With DFT (LDA), we obtain for ScFeC2 in Amm2, No. 38 (under biaxial strain of +1.6% in the (001) plane, other dimensions fixed) an orbital magnetic moment of the most magnetic element of 0.023 μ_B, an E_strained − E_unstrained of 7.041 meV/atom and a direction-averaged in-plane stress σip (positive for tension) of 6.923 GPa.
With DFT-r2SCAN, we obtain for MnTeS2 in R-3m (+2% biaxial strain in the (0001) plane, other dimensions held) (remark: doubtful) an orbital magnetic moment of the most magnetic element of 0.003 μ_B, an E_strained − E_unstrained of 6.649 meV/atom and a direction-averaged in-plane stress σip (positive for tension) of 2.267 GPa.